Calculated properties

| compound | symmetry | theory | remark | result |
|---|---|---|---|---|
| FrKI2 | R-3m | DFT (PBEsol) | - | static dielectric constant 6 |
| Ga3Ti4W | No. 123 | HSE06 hybrid DFT | doubtful: it includes the strain energy of another functional's geometry | formation energy -0.4 eV/atom |
| GeMg4O8Si | No. 156 | DFT (PBEsol) | - | bulk modulus 115 GPa |
| Ba2SnTe3 | No. 12 | DFT (PBEsol) | - | static dielectric constant 27 |